We ran r2SCAN+SOC on Ag_Pt in SrPtAl6 (space group P4/mmm, no. 123) (sublattice concentration 1/4) and found that its density of states within about 0.4 eV of the Fermi level is 0.266 states/eV per atom.
When Ni substituting for Nb in A15 Nb3Si (space group Pm-3n) (1 in 24) is calculated with PET-OMat-S (machine-learned potential), the substitution energy is 0.50 eV.
When Al3InPAsSb2 (space group Amm2, no. 38) is calculated with PBEsol, the Vickers hardness (empirical estimate) is 4.660 GPa, the longitudinal speed of sound in a polycrystal is 4.871 km/s, the transverse speed of sound in a polycrystal is 2.687 km/s and the elastic Debye temperature is 299.1 K.
When CsAlSe2 (space group Ama2, no. 40) is calculated with N12-SX, the calculated smallest direct gap is 3.798 eV.
When Ba2Zn6Sn3 (space group P31m, no. 157) is calculated with optB88-vdW, the density of states within about 0.4 eV of the Fermi level is 0.269 states/eV per atom.
We ran r2SCAN on Se_Cl (4-fold site) in Rb2AgBiCl6 (space group I4/m, no. 87) (sublattice concentration 1/18) and found that its substitution energy is 2.54 eV.
When the (1 1 0) surface of Zr4NiZn3 (space group P4/mmm, no. 123) (d_slab = 6.9 Å) is calculated with r2SCAN, the surface energy is 1.73 J/m².
When the (11-20) surface of HfCuZn (space group P-6m2, no. 187) (d_slab = 8.6 Å) is calculated with r2SCAN, the density of states within about 0.2 eV of the Fermi level is 0.927 states/eV per atom.
When C substituting for N (4-fold site) in Hf4N5 (space group I4/m) (1 in 20) is calculated with r2SCAN, the density of states within about 0.4 eV of the Fermi level is 0.167 states/eV per atom.
We ran PBEsol on the (10-10) surface of Fr3OI (space group P63/mmc, no. 194) (d_slab = 7.0 Å) and found that its surface energy is 0.08 J/m².
We ran r2SCAN on neutral B_i in Fe6AlSn (space group P4/mmm, no. 123) (calculated in a cell of 32 atoms) and found that its density of states within about 0.4 eV of the Fermi level is 0.679 states/eV per atom, its spin polarisation near the Fermi level is -46.92 %, its net spin moment of the cell is 54.37 μB and its largest spin moment on one atom is 2.698 μB.
When PbSiCSn (space group C2) is calculated with HSE06, the calculated band gap is 0.00 eV.
When In_Ge (site 1 of 2) in SnGe2Si3N8 (space group Pm, no. 6) (sublattice concentration 1/4) is calculated with MS2, the net spin moment of the cell is 1 μB and the largest spin moment on one atom is 0.390 μB.
We ran r2SCAN on VFe2Pd6 (space group Fmmm) (remark: doubtful) and found that its lattice constant a is 3.904 Å, its lattice constant b is 11.20 Å, its lattice constant c is 11.74 Å, its density is 10.37 g/cm³, its mean distance to the nearest neighbour is 2.624 Å and its mean distance from Pd to its 12 nearest neighbours is 2.748 Å.
When BaSrPbF6 (space group Imm2, no. 44) is calculated with r2SCAN, the mean distance from Sr to its 8 nearest neighbours is 2.534 Å.
When neutral V_O (site 5 of 10) in HfWO5 (space group Pm, no. 6) (calculated in a cell of 28 atoms) is calculated with r2SCAN (remark: doubtful: the moment doesn't fit the electron count, so bands are partly filled on this k-mesh), the net spin moment of the cell is 1.5 μB and the largest spin moment on one atom is 0.837 μB.
We ran TASK on a nanosheet of gamma′-GaSe (space group R-3m, no. 166) (1 monolayer) and found that its ionization energy is 6.01 eV. Experiment gives GaSe (phase not stated) an ionisation energy of 5.4 eV.
When Li substituting for In in φ-AgIn2 (space group I4/mcm) (1 in 16) is calculated with MACE-MPA-0 (machine-learned potential), the substitution energy is -0.49 eV.
When the (0 1 0) surface of InGaSe3 (space group Cc, no. 9) (d_slab = 17.9 Å) is calculated with SOGGA (remark: doubtful: it includes the strain energy of another functional's geometry), the surface energy is 0.29 J/m².
We ran MACE-MPA-0 (machine-learned potential) on CsAgS3 (space group C2/c, no. 15) and found that its volume is 30.7 Å³ per atom.
When the (0 0 1) surface of BeTlBr3 (space group C2/m, no. 12) (d_slab = 16.3 Å) is calculated with r2SCAN+rVV10, the electron affinity is 2.91 eV.
We ran MACE-MPA-0 (machine-learned potential) on Fe6Al2B (space group P-62m, no. 189) and found that its formation energy is -0.19 eV per atom.
When the (11-20) surface of In5As2Sb3 (space group R-3m, no. 166) (d_slab = 6.1 Å) is calculated with r2SCAN, the work function is 4.28 eV.
We ran PET-OMat-S (machine-learned potential) on TiTaNbRh (space group P4mm, no. 99) and found that its lowest optical phonon at the zone centre (negative if imaginary) is 123.8 cm⁻¹.